Simulation summary

r²SCAN+rVV10//rev-vdW-DF2 run on N2 adsorbed on Ir(211) (remark: the same calculation in rev-vdW-DF2 missed its lab check) finished: Ead (negative = bound) = -1.13 eV, ΔEf [NH3(g)/H2(g) reference] = 0.86 eV
scalar-relativistic r²SCAN run on an isolated pair of neutral Ar and Cu atoms, lowest electronic state found, relative to the separate atoms (remark: not checked against measurements) finished: interaction energy at a separation of 0.5 Å = 1004.7 eV, interaction energy at a separation of 0.6 Å = 543.7 eV, interaction energy at a separation of 0.7 Å = 299.7 eV, interaction energy at a separation of 0.8 Å = 175.2 eV, interaction energy at a separation of 0.9 Å = 108.2 eV, interaction energy at a separation of 1 Å = 69.27 eV
r²SCAN-D4//ωB97X-D3(BJ) run on the gas-phase ligand exchange MoCl5 + Zn(C2H5)2 → Mo(C2H5)Cl4 + Zn(C2H5)Cl (remark: not checked against measurements) finished: activation enthalpy at 298 K relative to the separated reactants on the doublet surface = -26.7 kJ mol⁻¹
r²SCAN+rVV10 run on Si36N22C28H54 model of a-SiCN:H at 39 at% H, reaction Si-C + HF → Si-F + H-C of one molecule with one Si-C bond, one typical scissile bond of 1.85 Å, first coordination shell of the attacked Si: 1 H, 1 N, 2 C, of the leaving C: 1 H, 3 Si at 106°, 110° and 116° from the bond (remark: barely checked against measurements; the glass is a bond-switching model; probably about 0.2 eV too low, to judge by coupled cluster on molecules) finished: TS energy (relative to the isolated molecule and bare glass) = 1.71 eV, activation barrier ΔE‡ referenced to the molecule's most stable precursor state at the bond = 2.42 eV
r²SCAN+rVV10 run on methylated silica glass (SiCOH) with three Si atoms for every two methyl groups (simulation cell Si27C18O45H54), reaction Si-CH3 + H2S → Si-SH + CH4 of one molecule with one Si-CH3 bond, attack at the Si of one SiO3C1 unit, 1.84 Å bond taken as typical, leaving C attached to 3 H and 1 Si at 111°, 111° and 111° to this bond (remark: not checked against measurements; the glass is a bond-switching model) finished: insertion energy of the intact molecule from the gas phase to a site beside the bond in the empty glass = -0.13 eV
r2SCAN run on low-density amorphous InGaZnO4 (4.75 g/cm³), Ga atom (bonded to 4 O; 2.43 Å from the defect) at interstitial H (charge -1; as a hydroxyl; nearest metals Ga at 2.4 Å, Zn at 2.6 Å, In at 2.6 Å, Ga at 3.0 Å and Ga at 3.1 Å) (remark: not checked against measurements; a learned potential made the glass; metals trap two of the electrons, and in HSE06 such forms are almost never as stable as charge +1; includes a lasting rearrangement of the glass; without the cell's charged background, about 0.2 eV higher per unit of positive charge; with the core hole its sign may differ) finished: initial-state ΔBE(Ga 1s) vs. the Ga mean in the defect-free film = 0.32 eV, Ga 1s binding energy shift in the initial-state approximation, relative to the same atom without the defect = 0.89 eV
rev-vdW-DF2 run on N(CH3)2 adlayer on Si-terminated Mo3Si(110), surface cell area 1.35 nm² (remark: not checked against measurements) finished: E_f/adsorbate (mean) at 5.2 per nm², gas references CH4, NH3 and H2 = 1.38 eV, E_f/adsorbate (mean) at 5.9 per nm², gas references CH4, NH3 and H2 = 1.59 eV
r²SCAN+rVV10 with PBEsol's Born charges and ε∞ run on TiO2 in the rutile structure with Al on 1 of the Ti sites and F on 1 of the O sites in 8 formula units, lowest-energy configuration found, (110) film under 0% biaxial strain, space group Cm, ideal rutile axes with a ≤ b, single domain at 0 K and constant strain (remark: this method missed its lab check; the cell is polar, so this may be a frozen ferroelectric's response; undoped rutile TiO2 comes out much too soft) finished: minimum eigenvalue of the total (electronic + ionic) dielectric tensor = 71.1, middle principal value of the diagonalised static permittivity tensor = 79.5, maximum principal static relative permittivity = 121
transition-state theory on HSE06-D3(BJ)//r²SCAN+rVV10 run on clean Ge(001)-2x1, reaction SiH4(g) → SiH3* + H* (dissociative adsorption) at neighbouring atoms of two dimers in one row (bare Ge and bare Ge), 2.56 nm² surface cell (remark: r2SCAN+rVV10 missed its lab check on barriers; a lower path may exist) finished: base-10 logarithm of the per-site rate (s⁻¹, per free site) of barrier crossing from the gas at 1 Torr and 300 °C = 0.5, base-10 logarithm of the per-site rate (s⁻¹, per free site) of barrier crossing from the gas at 1 Torr and 400 °C = 0.9, base-10 logarithm of the per-site rate (s⁻¹, per free site) of barrier crossing from the gas at 1 Torr and 500 °C = 1.2, log10 of the rate constant in s⁻¹ from the adsorbed state at 300 °C = 6.0, log10 of the rate constant in s⁻¹ from the adsorbed state at 400 °C = 6.9, log10 of the rate constant in s⁻¹ from the adsorbed state at 500 °C = 7.6
rev-vdW-DF2 run on CNH2(ads) on RhAl(110) with Al/Rh termination finished: q_ads (Bader) = -0.21 e, work function change upon adsorption at one adsorbate per 1.01 nm² = -0.91 eV, upper end of the adsorbate's harmonic vibrational spectrum = 3484 cm^-1
rev-vdW-DF2//r²SCAN+rVV10 run on clean (100) surface of TiN, reaction [C4H10O3P]* + Mo(cht)(CO)3 → [C4H10O3P]Mo(cht)(CO)2* + CO (Mo(cht)(CO)3 = tricarbonyl(cycloheptatriene)molybdenum) at a full inhibitor layer of butylphosphonic acid (bound by BuPO3H2 → PC4H10O3* + ½ H2; 5.6 per nm²), 1.78 nm² supercell (remark: not checked against measurements; a structure isn't fully relaxed; from a constrained structure, not a true saddle) finished: energy of the transition state with respect to the separated reactants = 9.36 eV, activation energy from the adsorbed state = 9.74 eV
scalar-relativistic r²SCAN run on isolated neutral Cr–As atom pair, lowest state identified, spin-unrestricted SCF (remark: spin-contaminated, so the true ground state's may differ) finished: Nα − Nβ at R = 1.1 Å = 1, Nα − Nβ at R = 1.8 Å = 3, Nα − Nβ at R = 2 Å = 3, Nα − Nβ at R = 2.2 Å = 3